Calculated properties

- Ba3Ti2SnO9 in Pmm2, +1.5% uniaxial strain along [010]: rigid-ion Morse (force field) (remark: doubtful) energy relative to the unstrained cell 1.477 meV/atom, uniaxial stress, positive in tension 2.323 GPa